melt-quenched amorphous InGaZnO4 (quench rate 270 K/ps), Zn atom (bonded to 4 O at 1.89 to 2.11 Å) (the highest in coupling of 3 such), undefected host, quenched structure no. 8 by HSE06 on r2SCAN geometries (remark: such values missed their lab check; a learned potential made the glass) → ⁶⁷Zn quadrupole coupling C_Q (eQV_zz/h) 32.9 MHz